Computed values

crystal; space group; case; theory; remark; result
K3RbF4; Cmmm; -; PET-MAD-S 1.6 (machine-learned potential); without LO-TO splitting; highest zone-center phonon frequency 271 cm-1
ScGa2AlN4; P-42m; -; revTPSS; -; volume 12.0 Å³/atom
PbSi₅; No. 156; -; DFT-LDA; -; volume 22.5 Å³/atom
WZrN₂; No. 194; -; PET-OMat-S (machine-learned potential); -; bulk modulus 294 GPa
rutile-type silicon dioxide; -; at 4 GPa; r²SCAN; doubtful: it includes the strain energy of another functional's geometry; enthalpy relative to the P41212 structure -1.70 meV/atom
ordered In₀.₅Ga₀.₅N; No. 156; -; GFN1-xTB (tight binding); -; lowest optical phonon at the zone centre (negative if imaginary) 78.80 cm⁻¹
Sc₃CoBC₃; No. 8; -; GGA-PBE; -; density of states within about 0.2 eV of the Fermi level 0.458 states/eV per atom
La2TiO5; Pnma; -; r2SCAN0; -; computed smallest direct gap 6.234 eV
Ba2LaSbO6; R-3; -; r²SCAN; -; volume 16.2 Å³/atom
CaLa2Cu2O6; I4/mmm; -; SevenNet-0 (machine-learned potential); -; bulk modulus 127 GPa
MgZnAsI; P3m1; -; GGA-PBEsol; -; "hole mass (harmonic mean over directions) 0.369 m_e; shear modulus (Hill average) 8.85 GPa; Young's modulus (Hill average) 24.05 GPa; elastic constant C11 56.57 GPa; elastic constant C12 37.44 GPa"
CoPdNi2; C2/m; -; r²SCAN; -; "density of states within about 0.2 eV of the Fermi level 1.027 states/eV per atom; mean Fermi velocity 2.968 10⁵ m/s; spin polarisation near the Fermi level -73.27 %; largest spin moment on one atom 2.092 μB"
YGaAlN3; Imm2; -; GGA-PBE; -; hole mass (harmonic mean over directions) 0.423 m_e
ordered HfS₁.₅Se₀.₅; No. 8; -; PBE+D3(BJ); -; formation energy -1.41 eV/atom
InGaPSb; No. 156; -0.8% biaxial strain in the (0001) plane; GGA-PBE; -; volume 28.0 Å³/atom
Ba₂SnTiO₆; No. 225; -1% uniaxial strain along [110]; GGA-PBEsol; -; "density 6.708 g/cm³; mean distance to the nearest neighbour 2.156 Å; shortest distance from Sn to its first shell of neighbours 2.074 Å; longest distance from Sn to its first shell of neighbours 2.087 Å; mean transverse strain 0.240 %"